Relaxed structures from a DFT study of these cases:
- Sn on Ga's site with added F near the interface of amorphous HfO2 on amorphous InGaZnO4
- Sn on Ga's site near the interface of amorphous HfO2 on amorphous InGaZnO4

They can include metastable forms and reference structures, such as a clean host or a free molecule. Learned potentials proposed many of the starting structures, and made any amorphous part.

A periodic cell (FGa19Hf40In20O160SnZn20, charge +2), relaxed in HSE06:
261
Lattice="11 0 0 0 11 0 0 0 26.3517" pbc="T T T"
O 7.879 1.028 0.03
O 6.055 8.399 0.075
In 1.713 9.316 0.223
O 4.358 5.716 0.429
O 5.179 0.079 0.465
Ga 0.868 4.333 0.72
O 3.424 8.277 0.66
In 9.515 2.148 0.872
O 10.389 5.604 0.868
Zn 5.228 2.017 0.991
O 0.198 7.975 1.109
O 7.658 9.761 1.498
Zn 6.986 7.492 1.56
O 7.192 5.419 1.664
In 4.838 9.554 1.799
In 9.707 9.552 1.844
O 0.752 10.292 1.842
In 1.893 1.033 1.905
Zn 7.265 0.574 2.033
O 0.808 2.852 1.999
O 1.841 5.374 1.977
O 3.66 2.138 2.193
Ga 9.003 5.504 2.21
In 3.628 6.6 2.19
O 6.627 2.409 2.342
O 8.792 7.443 2.282
Ga 0.648 6.771 2.45
O 9.255 0.871 2.623
O 9.252 3.662 2.611
O 5.358 7.736 2.744
Zn 6.185 4.205 2.848
O 3.218 10.429 2.816
Zn 2.939 3.765 2.877
O 1.985 7.817 3.118
O 4.51 4.875 3.442
O 5.869 10.83 3.375
O 10.467 5.927 3.62
Ga 1.646 9.607 3.551
Zn 4.256 0.92 3.684
Zn 8.158 2.446 3.791
In 0.119 3.859 3.773
O 10.303 9.294 3.905
O 1.246 0.588 4.075
In 10.212 0.379 4.542
O 7.686 5.974 4.493
In 9.12 7.599 4.479
O 2.007 3.999 4.583
In 5.813 7.15 4.686
Ga 6.869 10.358 4.809
O 3.71 6.821 4.934
O 6.818 3.244 5.024
O 7.286 8.624 4.976
O 8.202 0.646 5.203
O 10.246 2.613 5.156
O 3.772 1.685 5.379
O 2.065 9.407 5.428
In 3.665 4.813 5.508
Ga 7.291 4.8 5.848
In 2.04 0.625 6.047
Zn 5.465 2.156 6.024
Ga 3.022 7.994 6.112
O 6.021 0.084 6.298
O 5.669 5.594 6.266
O 9.939 7.506 6.426
O 10.977 10.755 6.445
O 4.76 8.475 6.71
Zn 0.415 8.794 6.651
Ga 10.677 3.019 6.893
Ga 7.77 0.983 7.033
O 0.119 4.732 7.346
O 8.364 4.888 7.353
O 1.847 7.389 7.373
Ga 4.89 10.157 7.392
O 3.344 4.426 7.533
Ga 9.819 6.055 7.491
O 1.035 1.905 7.596
O 6.495 2.234 7.685
O 9.216 2.17 7.724
Zn 5.611 6.96 7.656
O 3.178 10.759 7.67
Zn 1.794 5.549 8.006
O 8.471 10.623 8.069
In 10.432 0.382 8.367
O 7.215 7.262 8.668
O 0.648 9.533 8.747
In 7.834 3.461 8.873
O 5.778 10.424 8.983
Zn 2.102 2.233 9.137
Ga 4.25 4.514 9.207
O 4.552 6.416 9.165
O 10.312 6.596 9.248
In 7.671 9.145 9.186
Ga 2.398 10.014 9.19
Zn 5.523 1.424 9.392
O 3.993 2.665 9.594
Ga 10.975 8.248 9.881
O 3.663 8.89 9.913
O 6.147 4.5 9.95
O 2.459 5.334 10.048
O 2.223 0.454 10.262
O 10.134 0.947 10.309
O 7.146 1.995 10.274
Ga 3.233 7.08 10.399
In 6.356 6.604 10.53
O 9.389 8.963 10.47
O 9.022 3.954 10.589
Ga 9.678 5.668 10.724
Ga 5.054 9.844 10.702
O 1.464 7.855 10.925
O 1.434 2.719 10.952
O 6.525 8.784 11.018
In 8.37 0.731 11.261
O 5.033 0.522 11.367
Zn 0.675 0.738 11.472
In 3.443 1.825 11.602
Zn 6.796 3.454 11.639
Ga 1.768 4.391 11.6
O 8.245 6.449 11.552
O 4.551 6.753 11.766
O 0.068 5.212 11.855
O 3.524 3.941 12.195
In 8.765 8.444 12.414
In 9.899 3.309 12.458
O 0.344 10.077 12.507
F 3.366 9.273 12.693
O 7.947 2.212 12.836
Ga 4.462 5.323 12.887
Sn 1.353 8.464 12.885
O 8.302 10.504 12.852
O 6.201 4.598 13.111
O 10.788 1.622 13.151
O 10.568 7.537 13.291
O 2.715 1.086 13.398
O 2.163 6.709 13.486
O 1.175 3.933 13.611
Zn 7.785 5.818 13.677
O 7.47 7.695 13.776
Zn 10.178 10.814 13.851
O 9.438 4.675 13.955
Hf 0.304 5.75 14.136
Zn 5.98 8.656 14.054
Zn 3.413 10.486 14.306
O 5.681 10.661 14.325
Hf 7.364 1.118 14.48
Hf 1.388 2.133 14.487
O 4.35 5.627 14.733
O 1.911 8.889 14.848
O 5.611 2.288 15.082
O 8.811 10.978 15.289
Hf 5.705 4.275 15.39
Hf 3.083 7.193 15.377
O 0.557 0.316 15.495
O 4.764 8.386 15.469
O 7.376 5.222 15.626
O 8.36 2.45 15.661
O 6.002 10.826 15.748
O 1.686 5.738 15.833
O 2.788 2.718 15.891
O 0.016 2.803 15.928
O 10.246 6.034 15.884
Hf 9.202 4.312 16.165
O 3.259 10.9 16.173
Hf 9.87 1.18 16.517
Hf 4.388 1.442 16.594
Hf 1.223 9.764 16.746
O 7.497 7.805 16.952
O 10.776 8.262 17.138
O 2.394 7.885 17.202
Hf 5.943 9.044 17.156
O 5.386 4.259 17.317
Hf 1.688 3.359 17.542
Hf 0.597 6.429 17.465
O 10.847 4.36 17.661
O 10.278 10.598 17.743
O 8.299 4.612 17.935
O 5.784 1.46 18.033
O 5.097 7.439 18.023
Hf 8.987 8.678 18.148
Hf 6.784 6.065 18.175
O 9.252 1.941 18.286
O 3.406 2.326 18.306
O 7.487 10.068 18.282
O 2.077 10.271 18.414
O 2.063 5.159 18.571
O 0.939 1.966 18.699
O 4.893 9.969 18.661
Hf 3.445 8.507 19.09
Hf 5.197 3.237 19.199
Hf 9.781 3.715 19.293
O 10.547 6.176 19.321
O 8.105 7.162 19.274
Hf 9.805 0.404 19.643
Hf 2.524 0.829 19.739
O 5.809 5.261 19.703
O 1.598 7.769 19.728
Hf 6.24 0.251 19.751
O 9.969 9.139 19.893
O 6.798 2.488 20.197
O 4.516 1.28 20.39
Hf 1.326 5.772 20.398
O 8.584 4.712 20.506
O 8.116 0.045 20.688
O 0.553 0.201 20.674
O 0.345 4.05 20.719
O 4.207 7.598 20.707
O 2.93 9.925 20.655
O 9.698 2.156 20.759
O 4.137 3.834 20.811
Hf 9.226 6.581 20.96
Hf 0.755 9.128 21.091
O 2.246 2.039 21.392
O 5.979 9.952 21.47
Hf 4.626 5.719 21.618
Hf 7.479 3.56 21.774
O 0.111 7.031 21.761
Hf 0.36 2.256 21.9
O 7.941 7.814 21.868
O 2.498 5.913 21.997
Hf 4.096 2.337 22.344
O 6.476 5.232 22.28
Hf 4.158 9.223 22.29
Hf 7.901 9.771 22.338
O 10.092 9.572 22.531
O 2.062 8.669 22.618
O 8.904 5.575 22.847
O 4.001 0.225 22.85
O 6.129 2.426 22.891
O 5.077 7.395 23.11
O 4.126 4.292 23.219
O 8.678 2.893 23.258
O 0.593 0.828 23.456
O 0.38 3.403 23.541
Hf 1.508 6.95 23.471
Hf 7.221 6.734 23.57
O 8.501 0.116 23.944
O 7.262 8.776 24.069
O 3.248 2.117 24.308
Hf 9.671 4.404 24.366
Hf 10.375 10.423 24.363
O 3.945 9.266 24.507
O 6.105 0.302 24.567
Hf 7.288 1.98 24.579
O 0.059 6.016 24.585
O 2.933 6.334 24.703
Hf 4.11 0.238 24.877
O 5.875 5.838 24.887
O 0.597 8.623 24.883
Hf 1.189 2.054 25.015
Hf 3.982 4.349 25.185
O 8.478 6.341 25.239
Hf 4.558 7.413 25.325
O 8.231 3.578 25.622
O 5.553 3.068 25.732
Hf 7.264 10.008 25.76
O 10.773 0.79 25.907
O 10.73 3.323 25.943
Hf 10.139 7.275 25.859
O 9.289 9.245 25.861
O 2.24 3.689 26.001
O 2.362 0.38 26.113
Zn 6.842 4.81 26.224

A periodic cell (FGa19Hf40In20O160SnZn20, charge +1, net moment 1 μB), relaxed in HSE06:
261
Lattice="11 0 0 0 11 0 0 0 26.3517" pbc="T T T"
O 7.903 1.046 0.042
O 6.062 8.41 0.084
In 1.724 9.325 0.223
O 4.362 5.728 0.434
O 5.197 0.088 0.475
Ga 0.866 4.337 0.72
O 3.431 8.283 0.666
In 9.553 2.134 0.892
O 10.394 5.609 0.867
Zn 5.236 2.026 1.001
O 0.203 7.977 1.113
O 7.667 9.769 1.504
Zn 6.986 7.486 1.561
O 7.194 5.416 1.668
In 9.711 9.546 1.848
In 4.847 9.557 1.799
O 0.756 10.292 1.844
In 1.897 1.032 1.905
Zn 7.274 0.583 2.034
O 0.789 2.841 1.99
O 1.843 5.37 1.981
O 3.659 2.138 2.195
Ga 9.006 5.502 2.203
In 3.633 6.602 2.198
O 8.791 7.44 2.288
O 6.628 2.406 2.363
Ga 0.649 6.769 2.45
O 9.265 0.863 2.636
O 9.252 3.661 2.612
O 5.363 7.738 2.752
O 3.221 10.429 2.816
Zn 2.946 3.769 2.872
Zn 6.2 4.204 2.871
O 1.985 7.816 3.116
O 4.515 4.867 3.443
O 5.87 10.829 3.371
O 10.468 5.923 3.619
Ga 1.647 9.607 3.55
Zn 4.258 0.919 3.687
Zn 8.169 2.442 3.813
In 0.116 3.852 3.775
O 10.308 9.283 3.908
O 1.243 0.589 4.077
O 7.681 5.967 4.507
In 9.12 7.588 4.485
In 10.21 0.364 4.553
O 2.003 3.991 4.572
In 5.811 7.153 4.699
Ga 6.87 10.355 4.803
O 3.703 6.809 4.912
O 6.81 3.243 5.03
O 7.291 8.623 4.97
O 10.219 2.61 5.149
O 8.197 0.643 5.204
O 3.767 1.685 5.378
O 2.067 9.403 5.421
In 3.66 4.805 5.506
Ga 7.282 4.794 5.864
Zn 5.46 2.147 6.031
In 2.037 0.616 6.05
Ga 3.014 7.979 6.093
O 6.006 0.075 6.282
O 5.66 5.592 6.268
O 9.925 7.488 6.436
O 10.976 10.739 6.449
O 4.76 8.453 6.684
Zn 0.408 8.776 6.666
Ga 10.649 3.004 6.892
Ga 7.76 0.961 7.042
O 0.104 4.718 7.326
O 1.837 7.368 7.343
O 8.352 4.861 7.369
Ga 4.887 10.134 7.378
O 3.331 4.428 7.521
Ga 9.802 6.036 7.503
O 1.017 1.896 7.573
O 9.201 2.148 7.731
O 6.486 2.211 7.692
Zn 5.601 6.95 7.669
O 3.175 10.738 7.662
Zn 1.774 5.536 8.008
O 8.473 10.578 8.033
In 10.418 0.355 8.377
O 7.212 7.233 8.669
O 0.636 9.494 8.733
In 7.816 3.437 8.905
O 5.793 10.384 8.951
Zn 2.068 2.237 9.118
Ga 4.228 4.51 9.21
O 4.54 6.404 9.167
In 7.677 9.119 9.187
Ga 2.379 10.002 9.184
O 10.319 6.552 9.254
Zn 5.498 1.405 9.388
O 3.963 2.665 9.561
Ga 10.974 8.214 9.888
O 3.645 8.875 9.894
O 6.129 4.478 9.965
O 2.433 5.328 10.031
O 2.152 0.453 10.222
O 10.088 0.905 10.312
O 7.122 1.97 10.287
Ga 3.215 7.067 10.408
In 6.348 6.582 10.544
O 9.385 8.912 10.461
O 9.023 3.919 10.603
Ga 9.674 5.633 10.739
Ga 5.047 9.82 10.668
O 1.414 2.721 10.928
O 1.46 7.841 10.931
O 6.51 8.768 11
O 4.951 0.526 11.239
In 8.335 0.717 11.31
Zn 0.636 0.722 11.477
In 3.393 1.842 11.563
Ga 1.741 4.384 11.602
O 8.237 6.42 11.552
Zn 6.742 3.407 11.682
O 4.538 6.743 11.759
O 0.055 5.193 11.878
O 3.507 3.955 12.169
In 8.786 8.397 12.425
In 9.817 3.282 12.515
O 0.327 10.058 12.511
F 3.302 9.284 12.695
O 8.341 10.434 12.849
O 7.874 2.16 12.876
Ga 4.429 5.331 12.906
Sn 1.353 8.46 12.905
O 10.765 1.609 13.144
O 6.17 4.593 13.128
O 10.574 7.507 13.29
O 2.691 1.111 13.354
O 2.184 6.689 13.47
O 1.173 3.909 13.633
Zn 7.75 5.827 13.71
O 7.432 7.695 13.763
O 5.639 10.712 13.835
Zn 10.142 10.8 13.85
O 9.418 4.68 13.974
Zn 6.026 8.814 14.001
Hf 0.327 5.734 14.146
Zn 3.648 10.615 14.206
Hf 1.377 2.101 14.504
Hf 7.231 1.014 14.566
O 4.338 5.616 14.751
O 1.842 8.81 14.879
O 5.537 2.298 15.126
O 8.768 10.941 15.307
Hf 5.693 4.277 15.414
Hf 3.117 7.23 15.381
O 4.808 8.407 15.441
O 0.515 0.306 15.484
O 7.37 5.226 15.643
O 8.305 2.433 15.69
O 1.71 5.751 15.832
O 2.766 2.657 15.917
O 10.97 2.789 15.92
O 10.258 6.016 15.89
O 6.031 10.922 15.977
O 3.219 10.872 16.08
Hf 9.192 4.289 16.169
Hf 9.821 1.169 16.507
Hf 4.425 1.353 16.629
Hf 1.266 9.781 16.707
O 7.532 7.842 16.953
O 10.808 8.27 17.145
Hf 5.99 9.113 17.128
O 2.437 7.891 17.217
O 5.401 4.335 17.349
Hf 0.614 6.43 17.442
Hf 1.708 3.348 17.555
O 10.87 4.354 17.664
O 10.274 10.607 17.756
O 8.313 4.629 17.946
O 5.126 7.494 18.033
O 5.822 1.533 18.089
Hf 9.019 8.696 18.148
Hf 6.784 6.103 18.165
O 9.263 1.952 18.294
O 3.43 2.321 18.325
O 7.522 10.085 18.338
O 2.121 10.302 18.393
O 2.086 5.158 18.573
O 4.9 10.04 18.632
O 0.957 1.978 18.733
Hf 3.48 8.539 19.07
Hf 5.216 3.274 19.202
Hf 9.796 3.727 19.288
O 10.575 6.191 19.32
O 8.129 7.177 19.274
Hf 9.82 0.416 19.647
Hf 2.547 0.842 19.747
O 5.824 5.309 19.721
O 1.636 7.79 19.739
Hf 6.266 0.289 19.758
O 9.989 9.142 19.914
O 6.813 2.534 20.229
O 4.538 1.3 20.421
Hf 1.349 5.787 20.383
O 8.61 4.733 20.511
O 8.137 0.079 20.717
O 0.571 0.21 20.68
O 0.363 4.071 20.731
O 4.235 7.633 20.709
O 2.949 9.944 20.659
O 9.722 2.172 20.757
O 4.148 3.861 20.816
Hf 9.245 6.604 20.947
Hf 0.782 9.139 21.085
O 2.266 2.053 21.409
O 5.998 9.967 21.478
Hf 4.646 5.748 21.606
Hf 7.508 3.596 21.79
O 0.128 7.046 21.764
Hf 0.377 2.279 21.898
O 7.96 7.826 21.878
O 2.519 5.934 21.99
Hf 4.118 2.358 22.344
O 6.486 5.256 22.292
Hf 4.178 9.24 22.287
Hf 7.918 9.784 22.339
O 10.103 9.582 22.546
O 2.08 8.685 22.627
O 8.908 5.576 22.849
O 4.019 0.243 22.861
O 6.155 2.455 22.915
O 5.089 7.414 23.118
O 4.14 4.309 23.224
O 8.723 2.888 23.251
O 0.603 0.842 23.462
O 0.406 3.419 23.548
Hf 1.524 6.96 23.459
Hf 7.233 6.751 23.576
O 8.515 0.133 23.957
O 7.273 8.794 24.078
O 3.263 2.135 24.319
Hf 9.685 4.416 24.361
Hf 10.392 10.434 24.365
O 3.96 9.282 24.518
O 6.122 0.32 24.579
Hf 7.327 1.985 24.572
O 0.074 6.03 24.583
O 2.942 6.347 24.706
Hf 4.128 0.254 24.881
O 5.886 5.858 24.897
O 0.609 8.638 24.887
Hf 1.202 2.066 25.014
Hf 3.985 4.359 25.185
O 8.492 6.37 25.24
Hf 4.565 7.425 25.325
O 8.224 3.607 25.591
O 5.551 3.091 25.757
Hf 7.276 10.02 25.767
O 10.799 0.796 25.92
O 10.728 3.327 25.942
Hf 10.153 7.288 25.853
O 9.303 9.259 25.869
O 2.243 3.701 26.007
O 2.38 0.387 26.12
Zn 6.823 4.799 26.233

A periodic cell (FGa19Hf40In20O160SnZn20), relaxed in HSE06:
261
Lattice="11 0 0 0 11 0 0 0 26.3517" pbc="T T T"
O 7.915 1.059 0.052
O 6.064 8.418 0.089
In 1.731 9.333 0.222
O 4.36 5.739 0.44
O 5.21 0.094 0.48
Ga 0.863 4.343 0.721
O 3.433 8.289 0.674
In 9.572 2.128 0.904
O 10.396 5.614 0.867
Zn 5.243 2.031 1.008
O 0.206 7.981 1.116
O 7.67 9.772 1.508
Zn 6.989 7.485 1.559
O 7.195 5.414 1.672
In 4.856 9.559 1.798
O 0.761 10.293 1.847
In 1.898 1.034 1.904
In 9.714 9.549 1.851
Zn 7.281 0.587 2.038
O 0.783 2.84 1.986
O 1.844 5.372 1.982
O 3.659 2.139 2.195
Ga 9.007 5.502 2.201
In 3.636 6.606 2.208
O 8.791 7.438 2.29
O 6.633 2.403 2.376
Ga 0.649 6.771 2.45
O 9.277 0.854 2.64
O 9.252 3.66 2.612
O 5.371 7.739 2.755
O 3.226 10.432 2.812
Zn 2.948 3.772 2.863
Zn 6.214 4.201 2.887
O 1.984 7.818 3.117
O 4.519 4.857 3.439
O 5.871 10.827 3.369
Ga 1.655 9.611 3.548
O 10.47 5.921 3.618
Zn 4.261 0.919 3.686
Zn 8.182 2.437 3.831
In 0.115 3.85 3.777
O 10.31 9.276 3.909
O 1.245 0.59 4.079
O 7.685 5.96 4.513
In 9.124 7.581 4.489
In 10.214 0.353 4.562
O 2.003 3.989 4.56
In 5.817 7.153 4.704
Ga 6.872 10.351 4.799
O 3.705 6.804 4.885
O 6.806 3.243 5.029
O 7.298 8.62 4.963
O 10.198 2.605 5.137
O 8.198 0.639 5.202
O 3.767 1.688 5.375
O 2.085 9.408 5.411
In 3.658 4.804 5.499
Ga 7.28 4.788 5.873
Zn 5.463 2.135 6.03
In 2.046 0.605 6.055
Ga 3.017 7.971 6.072
O 6.001 0.065 6.274
O 5.659 5.592 6.262
O 9.918 7.475 6.441
O 10.987 10.723 6.45
O 4.767 8.433 6.664
Zn 0.41 8.76 6.677
Ga 10.628 2.99 6.887
Ga 7.761 0.936 7.05
O 0.097 4.706 7.293
O 1.831 7.35 7.303
O 8.351 4.834 7.375
Ga 4.9 10.108 7.38
O 1.008 1.893 7.548
O 3.325 4.447 7.504
Ga 9.792 6.019 7.508
O 9.194 2.127 7.733
O 6.484 2.192 7.69
Zn 5.609 6.941 7.674
O 3.192 10.725 7.664
Zn 1.757 5.532 8.005
O 8.492 10.535 7.994
In 10.422 0.328 8.387
O 7.229 7.2 8.66
O 0.648 9.459 8.719
In 7.812 3.415 8.929
O 5.836 10.337 8.93
Zn 2.038 2.253 9.1
Ga 4.209 4.518 9.208
O 4.544 6.402 9.168
O 10.351 6.506 9.249
In 7.697 9.09 9.178
Ga 2.384 10.001 9.191
Zn 5.467 1.408 9.353
O 3.929 2.685 9.527
Ga 10.994 8.179 9.883
O 3.652 8.873 9.891
O 6.123 4.46 9.972
O 2.424 5.334 10.014
O 2.067 0.464 10.177
O 10.039 0.869 10.308
O 7.092 1.948 10.29
Ga 3.222 7.065 10.417
O 9.399 8.854 10.439
In 6.356 6.561 10.549
O 9.053 3.881 10.596
Ga 9.691 5.597 10.741
Ga 5.068 9.812 10.667
O 1.391 2.734 10.908
O 1.475 7.83 10.933
O 6.519 8.746 10.982
O 4.84 0.543 11.073
In 8.286 0.691 11.334
Zn 0.588 0.706 11.473
In 3.339 1.855 11.535
O 8.245 6.382 11.538
Ga 1.727 4.387 11.6
Zn 6.689 3.361 11.706
O 4.546 6.729 11.758
O 0.062 5.194 11.896
O 3.496 3.967 12.147
In 8.809 8.344 12.419
O 0.351 10.05 12.52
In 9.742 3.245 12.556
F 3.295 9.285 12.704
O 8.417 10.362 12.812
O 7.832 2.127 12.884
Ga 4.406 5.332 12.926
Sn 1.374 8.454 12.915
O 10.758 1.597 13.137
O 6.147 4.569 13.143
O 2.707 1.134 13.347
O 10.595 7.489 13.289
O 2.216 6.673 13.462
O 5.716 10.706 13.572
O 1.178 3.891 13.655
Zn 7.726 5.817 13.729
O 7.41 7.675 13.735
Zn 10.12 10.784 13.846
Zn 6.034 8.863 13.931
O 9.407 4.682 13.978
Hf 0.345 5.719 14.149
Zn 3.832 10.707 14.138
Hf 1.37 2.074 14.516
Hf 7.068 0.887 14.585
O 4.342 5.591 14.774
O 1.808 8.752 14.899
O 5.469 2.266 15.155
O 8.702 10.919 15.294
Hf 5.696 4.247 15.428
Hf 3.148 7.243 15.389
O 4.844 8.406 15.422
O 0.468 0.286 15.476
O 8.261 2.446 15.703
O 7.358 5.23 15.656
O 1.727 5.758 15.834
O 10.931 2.767 15.916
O 10.266 6.004 15.887
O 2.731 2.613 15.952
O 3.21 10.849 16.007
O 6.011 10.96 16.125
Hf 9.176 4.267 16.165
Hf 9.748 1.164 16.482
Hf 4.444 1.28 16.683
Hf 1.292 9.79 16.673
O 7.547 7.869 16.953
Hf 6.008 9.162 17.114
O 2.466 7.899 17.226
O 10.827 8.281 17.152
O 5.405 4.369 17.363
Hf 0.615 6.43 17.421
Hf 1.707 3.335 17.571
O 10.876 4.351 17.665
O 10.227 10.614 17.76
O 8.316 4.644 17.953
O 5.137 7.535 18.053
Hf 9.03 8.715 18.146
O 5.841 1.593 18.155
Hf 6.782 6.133 18.152
O 9.257 1.963 18.296
O 3.432 2.322 18.357
O 7.525 10.085 18.397
O 2.133 10.334 18.374
O 2.092 5.16 18.575
O 4.881 10.101 18.621
O 0.953 1.988 18.774
Hf 3.494 8.564 19.059
Hf 5.221 3.307 19.212
Hf 9.792 3.737 19.28
O 10.586 6.207 19.316
O 8.136 7.188 19.273
Hf 9.82 0.43 19.644
O 5.822 5.348 19.727
O 1.653 7.808 19.749
Hf 6.273 0.32 19.765
Hf 2.551 0.855 19.76
O 9.995 9.142 19.929
O 6.814 2.577 20.268
Hf 1.354 5.799 20.371
O 4.543 1.315 20.457
O 8.62 4.753 20.516
O 8.145 0.107 20.741
O 0.57 0.218 20.69
O 0.364 4.09 20.742
O 4.244 7.663 20.717
O 2.947 9.96 20.665
O 9.724 2.191 20.755
O 4.144 3.885 20.826
Hf 9.251 6.623 20.933
Hf 0.789 9.149 21.083
O 2.269 2.066 21.43
O 6.004 9.978 21.494
Hf 4.652 5.772 21.597
Hf 7.526 3.629 21.809
O 0.131 7.058 21.767
Hf 0.377 2.299 21.894
O 7.967 7.836 21.887
O 2.525 5.951 21.985
Hf 4.126 2.377 22.346
O 6.484 5.279 22.298
Hf 4.182 9.254 22.287
Hf 7.923 9.796 22.34
O 2.083 8.698 22.637
O 10.106 9.59 22.56
O 4.022 0.256 22.872
O 6.168 2.485 22.942
O 8.901 5.572 22.855
O 5.09 7.431 23.128
O 4.142 4.326 23.231
O 8.752 2.885 23.252
Hf 1.528 6.968 23.449
O 0.601 0.857 23.468
O 0.418 3.434 23.554
Hf 7.236 6.765 23.582
O 8.52 0.145 23.967
O 7.277 8.809 24.085
O 3.269 2.151 24.331
Hf 9.691 4.425 24.36
Hf 10.398 10.443 24.367
O 3.962 9.296 24.531
O 6.13 0.335 24.587
Hf 7.35 1.99 24.567
O 0.077 6.042 24.583
O 2.94 6.359 24.71
Hf 4.136 0.268 24.885
O 5.888 5.872 24.904
O 0.612 8.652 24.893
Hf 1.207 2.078 25.013
Hf 3.984 4.368 25.187
O 8.495 6.394 25.244
Hf 4.564 7.434 25.326
O 8.218 3.627 25.576
O 5.546 3.11 25.779
Hf 7.278 10.031 25.771
O 10.813 0.802 25.93
O 10.724 3.331 25.945
Hf 10.159 7.3 25.853
O 9.308 9.272 25.878
O 2.24 3.713 26.011
O 2.389 0.394 26.126
Zn 6.81 4.797 26.238
